Simulation summary

At the LDA level, PtZnAl4 (I422) (-1.6% uniaxial strain along [001]) shows an average strain perpendicular to the loading direction of 0.424 %.
According to PBEsol, tetragonal WMoSi4 (P4/mmm, no. 123) (+2% uniaxial strain parallel to [110]) has an average strain perpendicular to the loading direction of -0.250 %.